Computed values

Formula & Space group & System & Theory & Remark & Result & measured \\
\hline
InAlP2 & Pmc21 & (010) surface, 13.8 Å film & GGA-PBEsol & - & electron affinity 4.00 eV & - \\
ditantalum pentoxide(010) surface & #59 & 6.5 Å thick layer & AM05 & - & electron affinity 3.67 eV & Ta2O5 (phase not stated): electron affinity 3.3 eV \\
Al2Ir & #123 & - & GGA-PBE & - & density of states within about 0.4 eV of the Fermi energy 0.327 states/eV per atom & - \\
FeMn(101) surface & #123 & 4.0 Å thick layer & GGA-PBEsol & doubtful & density of states within about 0.2 eV of the Fermi energy 1.183 states/eV per atom & - \\